Q: What does RPBE give for In5/Ir(111) (most stable configuration found, no reaction with the surface) (remark: the same calculation in r2SCAN+rVV10 missed its lab check; a larger cell may hold a lower, longer shape)?
A: The energy to detach one atom as an isolated adatom is -0.04 eV.